DFT results

MgVSi$_2$O$_6$ (space group #15)
functional: r²SCAN+U
ΔH$_f$: -2.94 eV per atom

ordered CoSeI$_{0.5}$Cl$_{0.5}$ (space group #25)
functional: r²SCAN+rVV10
remark: the magnetic order is undecided
maximum atomic magnetic moment μ$_{max}$: 0.28 μ_B
J$_s$: 0.00 T
Fermi-level spin polarization magnitude: 0.00 %
lowest energy among non-FM spin configurations, referenced to FM: -2 meV per magnetic atom

diopside (CaMgSi$_2$O$_6$)
functional: HSE06 hybrid DFT
ΔH$_f$: -3.04 eV per atom
lab value: formation enthalpy = -3200.5 kJ/mol (diopside, 298 K)

Fe$_4$Pt$_5$ (space group #139)
functional: r2SCAN meta-GGA
remark: the magnetic order is undecided
magnetic moment: 1.66 μ_B/atom

Ba$_2$Sn (space group #62)
functional: G₀W₀@r²SCAN (with r²SCAN's spin-orbit coupling added)
calculated direct QP gap (G₀W₀+SOC): 0.41 eV
smallest vertical gap minus band gap by single-shot GW including spin-orbit effects: 0.00 eV

ordered MgSe$_{0.2}$S$_{0.8}$ (space group #139)
functional: a fit to the RPA's screening (on r²SCAN's bands)
inverse screening length μ: 1.27 Å⁻¹

CuMg$_2$InS$_4$ (space group #31), (010) slab
functional: r2SCAN meta-GGA
surface energy γ: 0.56 J/m2

ScVGe (space group #139)
functional: r²SCAN+rVV10
compression modulus: 99 GPa